Calculated properties

Task: estimate the r2SCAN+rVV10 result for tantalum in an interstitial position in galena (PbS) [Fm$\bar{3}$m].
Answer: Bader charge of the Ta atom (defect charge +5) 1.99 e

Q: What does rev-vdW-DF2 give for CH$_3$C(O)CC(CH$_3$)O adsorbed on Ru/Si-terminated CsCl-type RuSi(110)?
A: The net Bader charge on the adsorbate is -1.30 e, the work function change on adsorption (one adsorbate per 0.97 nm²) is -1.17 eV and the highest harmonic wavenumber of the adsorbate is 3088 cm-1.

Task: estimate the ωB97X-D3(BJ) result for gaseous AlMe2Br⁻ (doublet, anion of: bromodimethylaluminium).
Answer: zero-point energy 1.940 eV

Task: estimate the r2SCAN-D4/SMD//B3LYP-D4 with no outer waters result for the aqueous conversion of [NbOF2(OH)2(H2O)]⁻ (distorted octahedral, singlet) to [NbOF2(OH)2]⁻ (square pyramidal, singlet) (H₂O(l) used to balance the equation) (remark: not checked against measurements).
Answer: standard Gibbs energy change at 25 °C 2.3 kJ/mol

Task: estimate the DFT (LDA) result for the perovskite compound SrHfO$_3$ ((110)-oriented film under 0% biaxial strain, space group P$\bar{1}$, pseudocubic axes with a ≤ b, single domain, 0 K, constant strain) (remark: not checked against measurements).
Answer: lowest principal static permittivity 26.0, middle principal static permittivity 28.4 and highest principal static permittivity 29.8

Q: What does harmonic transition-state theory on r2SCAN+rVV10//rev-vdW-DF2 give for CH$_3$CH$_2$C(O)CHCHC* → CH$_3$CHC(O)CHCHC* + H* on Rh(211) (remark: the same calculation in rev-vdW-DF2 missed its lab check on barriers; the slab's lower magnetic state isn't used)?
A: The log10 of the forward rate constant in s⁻¹ (200 °C) is 10.4, the log10 of the forward rate constant in s⁻¹ (300 °C) is 10.9, the log10 of the forward rate constant in s⁻¹ (400 °C) is 11.3 and the log10 of the backward rate constant in s⁻¹ (300 °C, per site at unit coverages) is 6.5.

Q: What does ωB97X-D3(BJ) give for gaseous Zn(iBu) (name: isobutylzinc)?
A: The zero-point energy is 3.287 eV.

Q: What does PBEsol on rescaled r2SCAN geometries give for (100) cleavage of MgO [Fm$\bar{3}$m] (interlayer spacing 2.10 Å at the cut, mixed Mg/O termination on both faces) (remark: not checked against measurements)?
A: The relaxed work of separation (both faces together, in the 1×1 cell) is 2.05 J/m², the rigid work of separation (both faces together, unrelaxed) is 2.09 J/m² and the peak traction (in rigid separation, estimated at r2SCAN's peak opening) is 18.7 GPa.

Q: What does LAK + Boltzmann transport with a constant relaxation time give for Pt$_4$Lu$_3$ [R$\bar{3}$] (cell and coordinates from the r²SCAN meta-GGA) (remark: the same calculation in r2SCAN missed its lab check on Hall coefficients for a constant mean free path; the mean Hall coefficient's sign depends on the scattering that is assumed)?
A: The ordinary weak-field Hall coefficient at 295 K (negative if electron-like) (field along a) is -0.365 ×10⁻¹⁰ m³/C, the ordinary weak-field Hall coefficient at 295 K (negative if electron-like) (field along c) is -3.65 ×10⁻¹⁰ m³/C and the ordinary weak-field Hall coefficient at 295 K (negative if electron-like) (averaged over directions) is -1.46 ×10⁻¹⁰ m³/C.

Q: What does r2SCAN+rVV10 give for the etch step (*Si)SiF3 + F(g) → *Si• + SiF4(g) (F• breaking the last Si-Si back bond; once the site has reacted with 2 HF) on H-terminated Si(110) with one H per top-layer Si atom (surface unit cell of 1.25 nm²) (remark: this method missed its lab check on barriers; no saddle was found; semilocal DFT tends to lower or remove radicals' barriers)?
A: The activation barrier (from the start of the path) is 0.00 eV and the overall barrier (largest rise from any state to a later one, desorption included) is 0.24 eV.

Q: What does optB88-vdW//rev-vdW-DF2 give for the reaction Ni(Me-amd)2* → Ni(Me-amd)* + Me-amd* on Al/Ni-terminated NiAl(110) precovered with 4.9 CN per nm² (1.64 nm² cell, Me-amd: N,N'-dimethylacetamidinate) (remark: the same calculation in rev-vdW-DF2 missed its lab check on clean surfaces' barriers; the saddle has no imaginary mode on a rigid slab; the barrier may be too low, as DFT didn't follow the whole path)?
A: The reverse activation barrier from the separately adsorbed products is 1.64 eV and the energy of the transition state relative to the gas-phase reactant is -3.04 eV.

Task: estimate the PBEsol ΔSCF on r2SCAN+rVV10 geometries result for a surface Zn atom (bonded to 3 O, and to O of the adsorbate; 1.5 Å below the adsorbate-free surface's top heavy atom) beside reacted H2O2 (split into HO2 (on Zn) and H (on O)) on bare amorphous InGaZnO4 (coverage 0.86 per nm²) (remark: its lab check passed, but had no case like this; one small patch, and a learned potential made the glass; other products may be lower).
Answer: core-level Zn 2p3/2 binding-energy shift (relative to the substrate's own line) 0.14 eV

Task: estimate the ωB97M-V//r2SCAN+rVV10 result for CF$_3$COOH(ads) on a-Al$_2$O$_3$, OH site density 7.2 /nm² (coverage 0.90 per nm², reacted: split into C2O2F3 (on Al) and H (on O), 1 O-H bond opened) (remark: not checked against measurements; one small patch, and a learned potential made the glass; the surface is metastable, as it has a lower form; other products may be lower).
Answer: reactive adsorption energy from the gas (negative if exothermic) -1.73 eV

Task: estimate the PBEsol ΔSCF on r2SCAN+rVV10 geometries result for a C atom (in C2H5O; bonded to 3 H and C) of reacted EtOH (split into C2H5O (on Ta) and H (on Ta)) on pristine Ta(110) (coverage = 0.81/nm2) (remark: not checked against measurements; other products may be lower).
Answer: core-level C 1s binding-energy shift (relative to C bonded to 3 H and C in gaseous EtOH, after adding the adsorbate-free surface's work function) -0.97 eV

Q: What does DFT (r2SCAN) give for a Zn atom (bonded to 4 O; 3.73 Å from the defect) at an O vacancy holding one H (charge +1; as H on metal; the missing O was bonded to 1 In and 3 Zn; nearest metals Zn at 1.9 Å, Zn at 1.9 Å, Zn at 2.5 Å, In at 2.7 Å and In at 3.3 Å) in non-crystalline In-Zn oxide of metal composition In:Zn = 1:3 (remark: such values missed their lab check; a learned potential made the glass; the structure isn't a minimum in HSE06)?
A: The quadrupole coupling C_Q of ⁶⁷Zn is 14.7 MHz and the field-gradient asymmetry η is 0.71.

Q: What does LAK on r2SCAN geometries give for an O atom (neighbours Ga at 1.86 Å (which has 3 O), Zn at 1.95 Å (4 O), Zn at 1.99 Å (4 O), Zn at 2.20 Å (5 O); 2.77 Å from the defect) at an O vacancy (charge +1; the missing O was bonded to 1 Ga and 2 Zn; nearest metals Ga at 1.6 Å, Zn at 1.7 Å, Zn at 2.6 Å, Ga at 3.0 Å and Zn at 3.7 Å) in amorphous multicomponent oxide with In, Ga and Zn cations in a mole ratio of 1:3:6 (remark: a learned potential made the glass; this form is never the stable one in HSE06)?
A: The net s spin on the atom (in its PAW sphere) is 0.004 electrons and the net p spin on the atom (in its PAW sphere) is 0.070 electrons.